DFT results

Crystal	Symmetry	Case	Functional	Remark	Harmonic average of the effective mass of holes over crystal directions [m0]
GaAl6NAs6	Cm	-2.4% uniaxial strain along [100]	DFT-r2SCAN	doubtful	0.390
CsHS	P2_1/m	-	SCAN	doubtful	1.332